Computed values

We ran LDA on r2SCAN+rVV10 geometries on Y impurity replacing Hf at the 180° DW on (010) in the polar o-phase (Pca2_1) of HfO₂ (same tetragonal pattern either side, aligned polar layers, biaxial strain of +1% across the polar axis, charge state -1, defect position (0, 0, 0) relative to the non-polar parent cell, one defect per 53 Å² of wall, wall stepping with oxygen held in its cation tetrahedron) (remark: not checked against measurements; may be far too low, as this method favours a form midway through the step) and found that its domain-wall motion barrier without the defect, for the same wall area is 0.255 eV.
We ran PBEsol on r2SCAN+rVV10 geometries on Gd impurity replacing Hf at the 180° DW on (110) in the polar o-phase (Pca2_1) of Hf₀.₅Zr₀.₅O₂ (tetragonal pattern reversed, polar layers in register, cation planes alternating along c, charge -1, defect at (0, 0, 0) in the non-polar parent cell, one defect per 74 Å² of wall, wall moving with O crossing the cation plane) (remark: not checked against measurements; depends on the cell's width) and found that its domain-wall motion barrier without the defect, for the same wall area is 0.256 eV.